Simulation summary

Q: What does AM05 give for NbVO$_4$ (C2/c)?
A: The calculated widest gap near the Fermi level is 1.997 eV and the calculated gap between filled and empty levels is 0.000 eV.

Q: What does GGA-PBEsol give for Mn$_2$TiSb (Fm$\bar{3}$m)?
A: The density of states within about 0.4 eV of the Fermi level is 0.827 states/eV per atom, the spin polarisation near the Fermi level is -48.65 % and the largest spin moment on one atom is 0.604 μB.

Q: What does r2SCAN+SOC give for a neutral Ga-on-Sn antisite defect (GaSn) in SnGaCu$_2$La (P4/nmm) (30-atom cell)?
A: The density of states within about 0.4 eV of the Fermi level is 0.439 states/eV per atom.

Task: estimate the MACE-MPA-0+D3(BJ) (machine-learned potential) result for the (001) surface of EuH2 (Pnma) (3.5 Å film).
Answer: surface energy 0.9 J/m2

Task: estimate the GGA-PBEsol result for a neutral missing Pt atom (Va$_{Pt}$) in PtCoRuV (Pmmm) (32-atom cell, from the pure elements).
Answer: formation energy 3.5 eV

Task: estimate the GGA-PBEsol result for a neutral missing Nb atom (VNb) in A15 AuNb$_3$ (32-atom cell, Au-rich).
Answer: formation energy 2.0 eV

Task: estimate the HISS result for the PtCoFe$_2$(100) surface (I$\bar{4}$m2) (3.6 Å film) (remark: doubtful).
Answer: work function 4.0 eV

Task: estimate the HSE result for an Au-for-Bi substitution (AuBi) in eulytite (bismuth orthosilicate) (1 in 8).
Answer: substitution energy 5.3 eV

Task: estimate the HSE result for the Al$_3$PAs$_2$(100) surface (I$\bar{4}$m2) (6.0 Å film).
Answer: ionization energy 5.9 eV

Task: estimate the HSEsol result for the MoW$_6$Ta$_5$(001) surface (Immm) (20.3 Å film).
Answer: calculated band gap 0.0 eV

Task: estimate the SevenNet-l3i5 (machine-learned potential) result for Ni$_5$Co$_3$ (P2/m).
Answer: volume 11 Å³/atom

Task: estimate the MS1 result for a Si-for-As substitution (SiAs) in K$_2$FrAs (Fm$\bar{3}$m) (1 in 8).
Answer: net spin moment of the cell 1 μB and largest spin moment on one atom 0.178 μB

Q: What does r2SCAN+D3(BJ) give for a freestanding sheet of SnZrHf$_2$S$_8$ (C2/m) (3 layers)?
A: The ionization energy is 6.8 eV.

Q: What does r2SCAN+D3(BJ)-ATM give for the AuSrBa$_4$(010) surface (P2$_1$/m) (4.2 Å film)?
A: The surface energy is 0.4 J/m2.

Q: What does r²SCAN give for Ru substituting for Cd in CdAs2 (I4122) (1 in 8)?
A: The net spin moment of the cell is 2 μB and the largest spin moment on one atom is 1.346 μB.

Q: What does HSEsol give for an Y substitutional (YSn) in α-elemental tin (1 in 32) (remark: doubtful)?
A: The density of states within about 0.4 eV of the Fermi level is 0.182 states/eV per atom.